Computed values

formula, symmetry, system, method, calculated smallest direct gap [eV]
Sr5SSe4, I4/mmm, at a pressure of 2 GPa, AK13, 3.851
Ba2SrO3, Cmcm, at 3 GPa, PBEsol, 2.622
Ba2NF, R-3m, "(0001) biaxial strain, ε = +1.6%", HSEsol+SOC, 1.790
lanthanum gold oxide (LaAuO2), R-3m, -, QSGW, 4.886